Calculated properties

## VZn2AcN4 [I-42m], (100) face, thickness t = 5.3 Å
PBEsol results
surface energy σ: 1.19 J m-2

## AgNiTi4 [P4/mmm]
r2SCAN+rVV10 results
DOS within ~0.4 eV of EF: 0.698 states/eV per atom

## ZrO2 [C2/m], Va_Zr^{0} defect (site 2 of 2), periodic cell with 36 atoms
HISS results
computed energy gap between occupied and unoccupied states: 3.333 eV
total spin magnetic moment of the cell: 4 μB
largest single-site spin moment (m_max): 0.879 μB

## AlPt2MgCa [I-4m2], (100) face, thickness t = 10.2 Å
r2SCAN+D3(BJ) results
remark: doubtful: it includes the strain energy of another functional's geometry
surface energy σ: 1.40 J m-2

## CoNb8 [I4/mmm], (100) face, thickness t = 4.8 Å
PBEsol results
WF: 3.84 eV

## CuPtZr4, film with its surfaces parallel to the (100) planes, approx. thickness 10 Å, Nb instead of the outermost Zr
PBEsol results
mean NN distance: 2.660 angstrom
vertical distance between the top and bottom atoms: 7.670 angstrom
separation between a replacement atom and the closest atom in the rest of the thin film: 2.620 angstrom

## ZnSrO2 [Pnma], (100) face, thickness t = 8.7 Å
BEEF-vdW results
remark: doubtful: it includes the strain energy of another functional's geometry
surface energy σ: 1.05 J m-2

## AuN2Te [P-1]
DD-r2SCANH results
computed energy gap: 1.71 eV

## Sn4In2CuAu [P3m1]
SCAN+rVV10 results
DOS within ~0.4 eV of EF: 0.448 states/eV per atom

## TaMoS4 [P-6m2], As substituting for S (next to 3 Mo), 1 in 16
PET-MAD-S 1.6 (machine-learned potential) results
remark: doubtful: it includes the strain energy of another functional's geometry
substitution energy E_sub: 1.48 eV

## Rh5W3 [Amm2], Nb_W defect (site 1 of 3), 1/12 substitution
r2SCAN results
DOS within ~0.4 eV of EF: 0.732 states/eV per atom

## TiV2Si6 [C222]
LDA results
DOS within ~0.2 eV of EF: 0.341 states/eV per atom